Computed values

Within LDA, AuCu2InSn4 [P-3m1, trigonal] is found to have a D(E) averaged from about 0.2 eV below to about 0.2 eV above EF of 0.432 states/eV per atom.
Within HSE, the (100) AgSO4 surface [I-4, tetragonal] (8.8 Å film) is found to have a D(E) averaged from about 0.2 eV below to about 0.2 eV above EF of 0.368 states/eV per atom.
Ba4Rh2AuZn [P-6m2, hexagonal] was studied in r2SCAN+rVV10, where its D(E) averaged from about 0.2 eV below to about 0.2 eV above EF equals 0.778 states/eV per atom.
Within r²SCAN, the (11-20) Zr2Ti2CN3 surface [R3m, rhombohedral] (6.3 Å film) is found to have a D(E) averaged from about 0.2 eV below to about 0.2 eV above EF of 0.390 states/eV per atom.